| Formula | System | Functional | Remark | E_removal (easiest site found, any ligands from the surface) [eV] |
|---|---|---|---|---|
| HfN(100) slab, initially bare, with F surface coverage of 29.4 atoms per square nanometre | removal of one surface atom as NF3(g), 0.81 nm² cell | RPBE//r²SCAN+rVV10 | not checked against measurements; a rebuilt layer, which a real surface needn't reach; an upper bound; its electronic state is in doubt; the slab may be too thin | 10.39 |
| initially bare a-HfO2 with 10.0 HCl adsorbed per nm² | removal of one surface atom as HfCl4(g), 1.20 nm² cell | RPBE//r²SCAN+rVV10 | not checked against measurements; a rebuilt layer, which a real surface needn't reach; an upper bound; one patch of a glass that a learned potential made | 0.38 |
| initially clean Pd(111) after adsorption of 5.1 F atoms per nm² | removal of one surface atom as Pd(g), 0.79 nm² cell | rev-vdW-DF2//r²SCAN+rVV10 | not checked against measurements; an upper bound; its electronic state is in doubt; r2SCAN+rVV10's magnetism here may be an artefact | 4.43 |
| initially clean Ir(100) after adsorption of 10.2 Cl atoms per nm² | removal of one surface atom as IrCl(g), 1.18 nm² cell | rev-vdW-DF2//r²SCAN+rVV10 | not checked against measurements; an upper bound | 7.09 |
| hydroxylated m-ZrO2(001) (7.5 bridging OH/nm²) after adsorption of 0.9 HF/nm² | removal of one surface atom as H2O(g), 1.07 nm² cell | RPBE//r²SCAN+rVV10 | not checked against measurements; an upper bound | 0.78 |
| 4H-SiC(000-1), with one H on each top C atom, after adsorbing 6.1 H per nm² | removal of one surface atom as SiH3(g), 0.98 nm² cell | r²SCAN+rVV10 | not checked against measurements; a rebuilt layer, which a real surface needn't reach; an upper bound; on the hexagonally stacked one of this polytype's two terraces | 3.47 |
| initially bare W(110), after adsorbing 3.5 S per nm² | removal of one surface atom as W(g), 0.85 nm² cell | RPBE//r²SCAN+rVV10 | not checked against measurements; an upper bound | 8.80 |
| Br-exchanged Ge(111):H (one H per top Ge atom) with 4.8 H per nm² converted to Br | removal of one surface atom as GeBr2(g), 1.25 nm² cell | HSE06//r²SCAN+rVV10 | not checked against measurements; an upper bound | 3.77 |
| initially bare rutile GeO2(110), after replacing 5.6 O per nm² by 2 F each | removal of one surface atom as GeF4(g), 1.07 nm² cell | r²SCAN+rVV10 | not checked against measurements; an upper bound; sensitive to the slab's thickness | 4.51 |
| initially clean Al(100) after adsorption of 18.9 S atoms per nm² | removal of one surface atom as Al(g), 1.27 nm² cell | rev-vdW-DF2//r²SCAN+rVV10 | not checked against measurements; a rebuilt layer, which a real surface needn't reach; an upper bound | 5.09 |
| GaN (10-10) slab with every top Ga bonded to one NH2 and every top N to one H, after swapping 6.1 NH2/nm² for Br | removal of one surface atom as GaBr3(g), 0.99 nm² cell | HSE06//r²SCAN+rVV10 | not checked against measurements; an upper bound | 3.95 |
| initially bare NiSi(010), in the setting Pnma, whose b is the shortest axis, after adsorbing 10.6 S per nm² | removal of one surface atom as Ni(g), 1.13 nm² cell | RPBE//r²SCAN+rVV10 | not checked against measurements; a rebuilt layer, which a real surface needn't reach; an upper bound; the starting surface has a lower form | 4.90 |
| GaAs(110) slab, initially bare, with Cl surface coverage of 3.0 atoms per square nanometre | removal of one surface atom as GaCl(g), 1.35 nm² cell | r²SCAN+rVV10 | not checked against measurements; a rebuilt layer, which a real surface needn't reach; an upper bound | 2.74 |
| C54-TiSi2(001), restructured from the clean surface, after adsorbing 15.3 O per nm² | removal of one surface atom as SiO(g), 1.57 nm² cell | rev-vdW-DF2//r²SCAN+rVV10 | not checked against measurements; a rebuilt layer, which a real surface needn't reach; an upper bound; r2SCAN+rVV10's magnetism here may be an artefact | 4.82 |
| silicon (110) surface, fully hydrogen-terminated with one H per top Si atom, after adsorbing 9.6 H per nm² | removal of one surface atom as SiH3(g), 1.25 nm² cell | HSE06//r²SCAN+rVV10 | not checked against measurements; a rebuilt layer, which a real surface needn't reach; an upper bound | 2.74 |
| initially bare Ta(110), after adsorbing 1.1 Cl per nm² | removal of one surface atom as Ta(g), 0.92 nm² cell | r²SCAN+rVV10 | not checked against measurements; an upper bound; r2SCAN+rVV10's magnetism here may be an artefact | 9.62 |